First-principles data

pre-reactive complex for gas-phase ligand exchange between MoO2I2 and Al(C2H5)3 to form MoO2(C2H5)I and Al(C2H5)2I, multiplicity = 1; r²SCAN-D4//ωB97X-D3(BJ) (remark: not checked against measurements); ΔH_298 with respect to the isolated reactants -66.6 kJ/mol
cubic Y2O3 [Ia-3], Zr on Y's site, charge 0, spin 1/2, on the Y site with 6 O at a mean 2.28 Å, about C3 symmetry, nucleus: Y with 6 O at 2.25 to 2.32 Å, 3.5 Å from the atom with the most spin, mean of 3 alike; PBEsol on HSE06 geometries; Voronoi atomic spin population ρ 0.002 electrons
adsorbate-free Ta(110), Cl atom (bonded to Mo) of intact adsorbed MoCl5, coverage 0.81 × 10¹⁴ cm⁻²; RPBE ΔSCF on r²SCAN+rVV10 geometries (remark: its lab check passed, but had no case like this; at best metastable, as a reacted form is lower; a charge-transfer final state, so the main line may lie higher); Cl 2p3/2 core-level binding energy relative to EF (calibrated against one experimental peak) 197.45 eV
oxygen vacancy near the a-La2O3/a-SiO2 interface, distance to interface 1 = 1.8 Å, in a-La2O3, La coordination number 4; HSE06 (remark: one site in one model; shallow levels aren't counted; the defect moves or rebonds away from this site; a lower structure may be missing); stable charge state at the VBM of amorphous La2O3 2 e; stable charge state at the CBM of amorphous La2O3 0.00 e
gas-phase conversion of MoO2Br2 to MoO2(SiCl3)Br via silylation by Si2Cl6 with release of SiBrCl3; transition-state theory with Eckart tunneling on r²SCAN-D4//ωB97X-D3(BJ) (remark: not checked against measurements); log10 of the high-pressure-limit rate constant (cm³ molecule⁻¹ s⁻¹) at 100 °C -48.9; log10 of the high-pressure-limit rate constant (cm³ molecule⁻¹ s⁻¹) at 200 °C -42.0; log10 of the high-pressure-limit rate constant (cm³ molecule⁻¹ s⁻¹) at 300 °C -37.4; log10 of the high-pressure-limit rate constant (cm³ molecule⁻¹ s⁻¹) at 400 °C -34.2
cyclo[CH(SiI2)CHCHCHCH]* → (Cp)* + SiI2* on the Sc/Si-terminated ScSi(010) surface (axes c < a < b); harmonic transition-state theory on optB88-vdW//rev-vdW-DF2 (remark: the same calculation in rev-vdW-DF2 missed its lab check on barriers; a reactant or product has no intact minimum; further bonds break past the saddle); log10 of the forward rate coefficient in s⁻¹ at 200 °C 7.5; log10 of the forward rate coefficient in s⁻¹ at 300 °C 8.5; log10 of the forward rate coefficient in s⁻¹ at 400 °C 9.3
clean (0001) surface of ruthenium, one impact of a neutral 5 eV Cl atom, normal impact on a slab at 0 K, aimed 0.1 Å away from the topmost Ru, with a top Ru atom 0.10 Å off the incident axis and another Ru, 2.0 Å deep, 1.48 Å off it; PBEsol on r²SCAN geometries (remark: not checked against measurements; one trajectory, not a mean); post-impact energy change, relaxed slab holding the Cl plus departed species at rest, referenced to the pristine slab plus free projectile -4.18 eV
Cp adsorbed on Si-terminated Mo5Si3(110); rev-vdW-DF2; closest C(ads)–Si(surf) contact 1.91 Å; closest C(ads)–Mo(surf) contact 2.39 Å; length of the longest C-C bond within the adsorbed species 1.54 Å
beta-Si3N4 (10-10) (clean surface), Cl atom (bonded to Si of the surface) of reacted HCl (split into Cl (on Si) and H (on N)), coverage 0.76 × 10¹⁴ cm⁻²; r²SCAN ΔSCF on r²SCAN+rVV10 geometries (remark: its lab check passed, but had no case like this; other products may be lower); Cl 2p3/2 binding energy (referenced to the vacuum level of the adsorbate-free surface, calibrated to one measured line) 205.45 eV
adsorbate-free InP(110), neutral O atom on P's site, periodic surface cell, 1.47 nm²; r²SCAN+rVV10 (remark: this method missed its lab check); surface segregation energy referenced to layer 6, negative if favored -0.75 eV; E_seg (layer 6 → layer 2), negative if favorable -0.21 eV; segregation energy from the sixth atomic layer to the third atomic layer, negative if favourable 0.06 eV; E_seg, 6th → 4th layer (negative if favorable) -0.05 eV
non-crystalline In-Ga oxide of metal composition In:Ga = 2:1, In atom (bonded to 6 O; 3.39 Å from the defect) at an O vacancy holding one H (charge -1; as H on metal; the missing O was bonded to 1 In and 2 Ga; nearest metals Ga at 1.8 Å, Ga at 2.0 Å, In at 2.4 Å, Ga at 2.8 Å and In at 3.1 Å); r2SCAN (remark: such values missed their lab check, which had only other elements; a learned potential made the glass; it may ionize in a larger cell; metals trap two of the electrons, and in HSE06 such forms are almost never as stable as charge +1); indium-115 quadrupolar coupling C_Q 145 MHz; quadrupole asymmetry parameter η 0.40
Al_6 cluster on bare TiSi2(001) with the C54 (Strukturbericht) structure, minimum-energy configuration found, non-reacted with the surface; RPBE (remark: the same calculation in r2SCAN+rVV10 missed its lab check; a larger cell may hold a lower, longer shape; rests on an intact structure that is metastable against reacting with the surface; the thin slab distorts; the surface is metastable, as it has a lower form); energy per atom to break the cluster up completely into isolated adatoms on the surface 0.43 eV; E_(N−1) + E1 − EN (adsorbed clusters and isolated adatom) 0.54 eV
non-crystalline In-Ga oxide of metal composition In:Ga = 1:2, O atom (bonded to 1 In and 2 Ga; 2.62 Å from the defect) at an O vacancy (charge 0; the missing O was bonded to 3 Ga; nearest metals Ga at 1.5 Å, Ga at 1.5 Å, Ga at 2.4 Å, Ga at 3.0 Å and Ga at 3.0 Å); r2SCAN (remark: not checked against measurements; a learned potential made the glass; with the core hole its sign may differ); initial-state chemical shift of the O 1s binding energy from its mean in the defect-free film -0.32 eV; initial-state O 1s core-level binding energy shift relative to the same atom in the defect-free structure 0.08 eV
non-crystalline Ga-Zn oxide of metal composition Ga:Zn = 1:1, O atom (neighbours Zn at 1.94 Å (which has 4 O), Ga at 1.98 Å (6 O), Zn at 2.07 Å (5 O), Ga at 2.11 Å (5 O); 2.52 Å from the defect) at interstitial H (charge -1; as H on metal; nearest metals Ga at 1.6 Å, Zn at 2.1 Å, Ga at 2.9 Å, Zn at 3.0 Å and Zn at 3.3 Å); HSE06 on r²SCAN geometries (remark: such values missed their lab check; a learned potential made the glass; usually not the lowest form at this charge); ¹⁷O QCC (C_Q) 2.60 MHz; quadrupole asymmetry parameter η 0.28
ZnO, Mn incorporated on the Zn sublattice (Mn_Zn), 1×10^20 uncharged defects per cm³, each with 5 unpaired electrons; PBEsol (partly with r²SCAN force constants) + T-matrix and Boltzmann transport (remark: the same calculation in r2SCAN missed its lab check; leaves out scattering by the defect's spin or reorientation; the longest shear waves are probably too slow); mean phonon-defect scattering rate at 0.5 THz (mass perturbation only) 0.00032 ns⁻¹; mean phonon-defect scattering rate at 1 THz (mass perturbation only) 0.0049 ns⁻¹
Co [P63/mmc, No. 194], Y_Co at a basal <a>-type edge dislocation, b = 1/3⟨11-20⟩, ξ ∥ ⟨1-100⟩, gliding on (0001), periodic images of the defect 8.7 Å apart along the line; r²SCAN on RPBE geometries (remark: this method missed its lab check in other metals; this method wrongly puts fcc cobalt below hcp); dislocation binding energy Eb (Eb > 0 means attraction) 1.15 eV
zircon-type HfSiO4, N incorporated on the O sublattice adjacent to Y incorporated on the Hf sublattice (N_O–Y_Hf), charge 0, spin 1, about Cs symmetry, nucleus: O with 1 Si at 1.60 Å and 2 Hf at 2.12 to 2.27 Å, 2.7 Å from the atom with the most spin, mean of 2 alike; HSE06; ¹⁷O A_iso -1.92 MHz; axial component of the ¹⁷O hyperfine tensor, (A∥ − A_iso)/2 -2.97 MHz; Voronoi atomic spin population ρ 0.031 electrons; Ns↑ − Ns↓ in the atom's PAW sphere 0.001 electrons; spin-up minus spin-down p occupation in the atom's PAW sphere 0.028 electrons
SiO2 layer on the 4H-SiC(11-20) surface, Si vacancy (charge +1; spin moment 1 μB; 2.2 Å into the 4H-SiC from the interface; nearest its centre are C at 0.5 Å, C at 1.6 Å and C at 1.7 Å) in a stack; PBEsol on HSE06 geometries (remark: atoms' shifts narrowly missed their lab check; one small model of the interface; includes a wider rearrangement of the stack; atoms move off their sites); initial-state contribution to the defect-induced Si 2p binding-energy shift ΔEB of an individual atom 3.0 Å from the defect center (algebraically 3rd highest of 3 distinct shifts at that distance) 0.52 eV; initial-state Si 2p core-level shift (CLS) in binding energy due to the defect for a single atom at 3.0 Å from its centre (2nd highest in value of 3 inequivalent sites there) 0.58 eV; initial-state contribution to the defect-induced Si 2p binding-energy shift ΔEB of an individual atom 3.0 Å from the defect center (algebraically largest of 3 distinct shifts at that distance) 1.34 eV; initial-state ΔBE(Si 2p) due to the defect (avg. of 3 atoms, lower ΔBE of 2 site types 3.1 Å from defect center) 0.30 eV; initial-state contribution to the defect-induced Si 2p binding-energy shift ΔEB, averaged over 3 atoms 3.1 Å from the defect center (algebraically higher of 2 distinct shifts at that distance) 0.46 eV; initial-state contribution to the defect-induced C 1s binding-energy shift of an atom 3.2 Å from the defect's center 0.61 eV
Si(OH)F2-OH + HF + HCl in water, Si-O bond cleavage, 3 additional explicit water molecules, 1 M preassociated etchant, associative pathway; ωB97M-V/SMD//B3LYP-D4 (remark: this method missed its lab check); electronic energy of the post-reaction complex with respect to the separated reactants -59.9 kJ/mol
ZrO2 (polar orthorhombic, No. 29) doped with Y on 6.25% of cation sites and H on 3.12% of anion sites, zero pressure, one Zr30Y2O62H2 SQS; HSE06; average low-frequency dielectric constant at constant strain 24.5; static dielectric constant for E ∥ a (long axis), clamped cell 20.5; strain-clamped static dielectric constant εbb 25.9; εcc(0) at fixed strain, c being the polar axis 27.0
amorphous In-Ga oxide (In:Ga = 1:5), O atom (bonded to 1 In and 2 Ga at 1.81 to 2.08 Å), defect-free, quenched sample 7; r²SCAN with semicore states (remark: such values missed their lab check; a learned potential made the glass); ¹⁷O QCC (C_Q) 5.69 MHz
amorphous CaMgSi2O6, reaction Mg-O + NH3 → Mg-NH2 + H-O of one molecule with one Mg-O bond, at one 2.1 Å bond picked for a low transition state, with the attacked Mg bonded to 5 O, and the leaving O to 1 Si, 2 Mg and 1 Ca at angles of 94°, 96° and 163° to the bond, with the molecule beside it, before it reacts; r²SCAN+rVV10 (remark: a learned potential made the glass; other bonds change too); net Bader charge of the magnesium atom under attack 1.68 e; Bader effective charge of the departing O atom -1.60 e; Bader charge of the nitrogen from the molecule -1.36 e; q_Bader(transferred H) 0.52 e
hydroxylated (010) surface of β-Ga2O3 with OH densities of 5.8 nm⁻² (terminal) and 5.8 nm⁻² (bridging), surface O atom (bonded to H and Ga, and to Ga of the adsorbate; 0.3 Å below the adsorbate-free surface's top heavy atom) beside the adsorbed product of the step O-GaMe2* + O3 → O-GaMe(OOOMe)* (earlier: GaMe3 binds at O-H and loses Me as CH4), coverage 0.73 × 10¹⁴ cm⁻²; PBEsol ΔSCF on r²SCAN+rVV10 geometries (remark: its lab check passed, but had no case like this; the product may have lower forms); O 1s binding energy (referenced to the vacuum level of the adsorbate-free surface, calibrated to one measured line) 537.69 eV; O 1s binding energy shift relative to the substrate peak 1.92 eV
amorphous In-Ga-Zn-O (In:Ga:Zn = 2:1:3), O atom (bonded to 2 In and 2 Zn; to 2 In and 1 Zn without the defect; 2.73 Å from the defect) at interstitial H (charge -1; as a hydroxyl; nearest metals Zn at 2.6 Å, Zn at 2.6 Å, In at 2.6 Å, In at 2.8 Å and In at 2.8 Å); r2SCAN (remark: such values missed their lab check; a learned potential made the glass; it may ionize in a larger cell; metals trap two of the electrons, and in HSE06 such forms are almost never as stable as charge +1; includes a lasting rearrangement of the glass); ¹⁷O QCC (C_Q) -2.80 MHz; quadrupole asymmetry parameter η 0.37
C on O's site near the interface of amorphous HfO2 on amorphous In3GaZn2O8, 2.5 Å into the amorphous In3GaZn2O8 from interface 1; TASK (remark: one site in one model; a metastable level in HSE06; the glass itself may hold the carrier; the same calculation in HSE06 missed its lab check); trap energy ET − EV for the -1/-2 transition, with respect to the a-In3GaZn2O8 valence band 1.57 eV
the gas-phase ligand exchange SiH2(CH3)(N(CH3)2) + SiH4 → SiH3N(CH3)2 + SiH3CH3; ωB97X-D3(BJ); Δ‡S at 298 K and 1 bar (singlet PES, referenced to separated reactants) -167.8 J/(mol K); zero-point energy of the singlet transition state relative to the separated reactants 14.5 kJ/mol
wurtzite GaN [P63mc], vacancy of Ga next to interstitial H, net spin 2 μB at charge 0 and 1 μB at charge -1; HSE06 (remark: the spin is unsure; the carrier moves to other atoms on the way, and a lower barrier may exist; the carrier changes its orbital on the way; such barriers missed their lab check, and real ones can be far lower); classical barrier for hole capture at charge state -1 (configuration-coordinate diagram) 0.81 eV; activation barrier for capture of a hole at charge -1, Marcus model 0.28 eV
rutile GeO2 [P42/mnm], W on Ge's site; r²SCAN with HSE06 band edges (remark: spin-orbit coupling matters here, and is left out; less sure for a partly filled d or f shell; the host's gap may be too narrow); transition level ε(+2/+1) measured from the VBM 1.62 eV; transition level ε(+2/+1) measured down from the CBM 2.14 eV
hydroxylated bixbyite In2O3(111) with 3.4×10¹⁴ cm⁻² bridging OH groups, reaction O-H* + O-InCl2* → (O)2InCl* + HCl (later ligand exchange; following O-H* + InCl3 → O-InCl2* + HCl; the grafted In is bonded to one O and one OH of the surface), periodic surface cell, 1.78 nm²; rev-vdW-DF2//r²SCAN+rVV10 (remark: not checked against measurements); ΔE to the non-interacting products (reaction energy) 2.43 eV; ΔEr at the best site identified, products at infinite separation 2.03 eV; pre-desorption reaction energy (to adsorbed products) 2.03 eV; desorption energy of the volatile product 0.40 eV
perovskite superlattice with SrTiO3 and SrZrO3 layered parallel to the (110) plane, layer thicknesses of 1 and 3 cation planes, no external stress, P21 phase, pseudocubic a ≤ b; PBEsol (remark: the same calculation in r2SCAN+rVV10 missed its lab check; the cell is polar, so this may be a frozen ferroelectric's response; omits the quantum motion that keeps real SrTiO3 non-polar); wavenumber of the soft transverse optical phonon polarised along a 195 cm^-1; soft-mode frequency (E ∥ b) 137 cm^-1; c-axis soft-mode frequency 136 cm^-1; fraction of the a-axis ionic permittivity due to the soft mode 0.34; Δε_soft/ε_ion along b 0.14; soft-mode fraction of the ionic dielectric constant along c 0.12
monoclinic ZrO2 [P21/c], N on O's site next to Ta on Zr's site, in its lowest form at each charge; r2SCAN (remark: not checked against measurements); charge-state -1 relaxation volume, Fermi level pinned to the valence band edge 0.8 Å³; relaxation volume at charge -1, Fermi level at the bottom of the conduction band 0.6 Å³
HfZrO4 [P-1], Li on Hf's site, an ordered alloy, in the growth that favours it most, with chemical potentials relative to the elements of -2.77 eV for Li and -9.21 eV for Hf; r²SCAN with HSE06 band edges (remark: not checked against measurements); formation energy E_f of the defect with charge -1 for a Fermi level at the top of the valence band 6.03 eV; formation energy E_f of the defect with charge -3 for a Fermi level at the top of the valence band 9.05 eV; midgap formation energy 0.98 eV